{"compound": "hydroxylated wurtzite ZnO(0001), with 5.6 bridging OH per nm²", "system": "ordered monolayer of the aminosilane C14H16F17NSi (O-H* + R-SiMe2(NMe2) → O-SiMe2R* + HNMe2, R = 1H,1H,2H,2H-perfluorodecyl), 2.22 molecules per nm², 2 per cell", "method": "optB88-vdW on rev-vdW-DF2 geometries", "remark": "this kind of calculation missed its lab check; the polar slab has an unscreened field; such changes were mostly too negative", "WF shift vs. uncoated substrate (flat-band vacuum-level step) [eV]": 1.30}
{"compound": "bare rutile TiO2(110)", "system": "ordered monolayer of the carboxylic acid C5H10O2 (R-COOH → RCOO* + H*, R = butyl, H* on a surface anion), 2.61 molecules per nm², 1 per cell", "method": "rev-vdW-DF2", "remark": "this kind of calculation missed its lab check; sensitive to the slab's thickness; such changes were mostly too negative", "WF shift vs. uncoated substrate (flat-band vacuum-level step) [eV]": -1.40}
{"compound": "bare Rh(111) surface", "system": "ordered monolayer of the thiol C12H23F3S (R-SH → RS* + ½ H2, R = 12,12,12-trifluorododecyl), 4.6 molecules per nm², 2 per cell", "method": "rev-vdW-DF2", "remark": "this kind of calculation missed its lab check; such changes were mostly too negative", "Φ_coated − Φ_uncoated [eV]": 0.16}
{"compound": "bare tetragonal W2N(001), of the β-Mo2N type", "system": "ordered monolayer of the thiol C4H10S (R-SH → RS* + ½ H2, R = butyl), 5.46 molecules per nm², 1 per cell", "method": "BEEF-vdW on rev-vdW-DF2 geometries", "remark": "this kind of calculation missed its lab check; such changes were mostly too negative", "Φ_coated − Φ_uncoated [eV]": -0.76}
{"compound": "bare Mo(110) surface", "system": "ordered monolayer of C6H6O (R-OH → RO* + ½ H2, R = phenyl), 3.58 molecules per nm², 1 per cell", "method": "r2SCAN+rVV10 on rev-vdW-DF2 geometries", "remark": "this kind of calculation missed its lab check; such changes were mostly too negative; a ring has leant over, and binds through its carbons", "Φ_coated − Φ_uncoated [eV]": -1.25}
{"compound": "clean RuAl(110)", "system": "ordered monolayer of the thiol C11H24OS (R-SH → RS* + ½ H2, R = 11-hydroxyundecyl), 3.19 molecules per nm², 2 per cell", "method": "r2SCAN+rVV10 on rev-vdW-DF2 geometries", "remark": "this kind of calculation missed its lab check; r2SCAN+rVV10's magnetism here may be an artefact; such changes were mostly too negative", "Φ_coated − Φ_uncoated [eV]": -1.16}
{"compound": "bare hexagonal La2O3(0001)", "system": "ordered monolayer of the alcohol C8H18O (R-OH → RO* + H*, R = octyl, H* on a surface anion), 3.74 molecules per nm², 2 per cell", "method": "rev-vdW-DF2", "remark": "this kind of calculation missed its lab check; such changes were mostly too negative; includes a rearrangement of the surface", "WF shift vs. uncoated substrate (flat-band vacuum-level step) [eV]": -1.32}
{"compound": "bare Re(0001)", "system": "ordered monolayer of the amine C4H11N (R-NH2 → RNH2*, R = butyl), 3.81 molecules per nm², 1 per cell", "method": "BEEF-vdW on rev-vdW-DF2 geometries", "remark": "this kind of calculation missed its lab check; such changes were mostly too negative", "Φ_coated − Φ_uncoated [eV]": -2.63}
{"compound": "bare Co(0001) surface", "system": "ordered monolayer of the phosphonic acid C10H6F17O3P (R-PO(OH)2 → RPO3* + H2, R = 1H,1H,2H,2H-perfluorodecyl), 3.17 molecules per nm², 1 per cell", "method": "optB88-vdW on rev-vdW-DF2 geometries", "remark": "this kind of calculation missed its lab check; such changes were mostly too negative; noisy by about 0.05 eV", "Φ_coated − Φ_uncoated [eV]": -0.01}
{"compound": "bare Ta(110) surface", "system": "ordered monolayer of the thiol C11H22S (R-SH → RS* + ½ H2, R = undec-10-enyl), 3.72 molecules per nm², 2 per cell", "method": "optB88-vdW on rev-vdW-DF2 geometries", "remark": "this kind of calculation missed its lab check; such changes were mostly too negative; noisy by about 0.05 eV", "Φ_coated − Φ_uncoated [eV]": -1.86}
{"compound": "bare Ti(0001) surface", "system": "ordered monolayer of the amine C4H11N (R-NH2 → RNH2*, R = butyl), 5.39 molecules per nm², 2 per cell", "method": "optB88-vdW on rev-vdW-DF2 geometries", "remark": "this kind of calculation missed its lab check; r2SCAN+rVV10's magnetism here may be an artefact; such changes were mostly too negative; noisy by about 0.05 eV; without spin, though the layer may be magnetic; its size may be too small, as electrons may leak into the layer", "Φ_coated − Φ_uncoated [eV]": -2.87}
{"compound": "clean GaN(10-10)", "system": "ordered monolayer of the alcohol C10H5F17O (R-OH → RO* + H*, R = 1H,1H,2H,2H-perfluorodecyl, H* on a surface anion), 3.04 molecules per nm², 1 per cell", "method": "optB88-vdW on rev-vdW-DF2 geometries", "remark": "this kind of calculation missed its lab check; such changes were mostly too negative", "WF shift vs. uncoated substrate (flat-band vacuum-level step) [eV]": 0.85}